- alpha-quartz silica, O-site P (PO), charge 0, spin 1/2, about C1 symmetry, nucleus: O with 2 Si at 1.62 Å, 2.99 Å from the atom with the most spin: DD-PBE0 on HSE06 geometries ¹⁷O hyperfine coupling (Axx + Ayy + Azz)/3 -4.33 MHz, uniaxial hyperfine constant b of the oxygen-17 nucleus (A∥ = a + 2b) -3.17 MHz, ¹⁷O quadrupole coupling constant -5.22 MHz, N↑ − N↓ in the atom's Voronoi cell 0.019 electrons
- HfO2 in Pca21, Si on Hf's site, charge +1, spin 1/2, about C1 symmetry, nucleus: O with 1 Si at 1.87 Å and 2 Hf at 2.10 to 2.23 Å, 2.23 Å from the atom with the most spin: PBEsol on HSE06 geometries (remark: the electron may be partly the host's own) ¹⁷O hyperfine coupling (Axx + Ayy + Azz)/3 -35.6 MHz, uniaxial hyperfine constant b of the oxygen-17 nucleus (A∥ = a + 2b) -45.4 MHz, ¹⁷O quadrupole coupling constant -3.36 MHz, N↑ − N↓ in the atom's Voronoi cell 0.285 electrons